[PBEsol, quasi-harmonic to first order] Cd₂Au₄Ba (I4/mmm, No. 139): mean linear thermal expansion at 300 K by PBEsol = 21.3 10⁻⁶/K, mean Grüneisen parameter at 300 K by PBEsol = 2.82, thermal pressure coefficient at 300 K by PBEsol = 5.46 MPa/K
[PBEsol, quasi-harmonic to first order] NaHoGa4 (P-6m2): mean linear thermal expansion at 300 K by PBEsol = 18.0 10⁻⁶/K, mean Grüneisen parameter at 300 K by PBEsol = 1.52, thermal pressure coefficient at 300 K by PBEsol = 3.13 MPa/K
[PBEsol, quasi-harmonic to first order] TaSbAs (C2/m, No. 12): mean linear thermal expansion at 300 K by PBEsol = 7.5 10⁻⁶/K, mean linear thermal expansion from 300 to 1000 K by PBEsol = 7.8 10⁻⁶/K, mean Grüneisen parameter at 300 K by PBEsol = 1.38
[PBEsol, quasi-harmonic to first order] Ru₄LaCaSi₄ (P4/mmm, No. 123): mean linear thermal expansion at 300 K by PBEsol = 7.2 10⁻⁶/K, mean linear thermal expansion from 300 to 1000 K by PBEsol = 7.8 10⁻⁶/K, mean Grüneisen parameter at 300 K by PBEsol = 1.26, thermal pressure coefficient at 300 K by PBEsol = 2.74 MPa/K
[PBEsol, quasi-harmonic to first order] DyZnSn (P63/mmc): mean linear thermal expansion at 300 K by PBEsol = 12.6 10⁻⁶/K, mean linear thermal expansion from 300 to 1000 K by PBEsol = 12.9 10⁻⁶/K, mean Grüneisen parameter at 300 K by PBEsol = 1.45, thermal pressure coefficient at 300 K by PBEsol = 2.63 MPa/K
[PBEsol, quasi-harmonic to first order] L12 Ir₃Nb: mean linear thermal expansion at 300 K by PBEsol = 6.1 10⁻⁶/K, mean linear thermal expansion from 300 to 1000 K by PBEsol = 6.4 10⁻⁶/K, mean Grüneisen parameter at 300 K by PBEsol = 2.30
[PBEsol, quasi-harmonic to first order] TaSb (P-6m2, No. 187): mean linear thermal expansion at 300 K by PBEsol = 6.7 10⁻⁶/K, mean linear thermal expansion from 300 to 1000 K by PBEsol = 7.0 10⁻⁶/K, mean Grüneisen parameter at 300 K by PBEsol = 1.40
[PBEsol, quasi-harmonic to first order] NbNi5Ga4 (P-3m1): mean linear thermal expansion at 300 K by PBEsol = 13.6 10⁻⁶/K, mean linear thermal expansion from 300 to 1000 K by PBEsol = 14.3 10⁻⁶/K, mean Grüneisen parameter at 300 K by PBEsol = 2.32, thermal pressure coefficient at 300 K by PBEsol = 7.38 MPa/K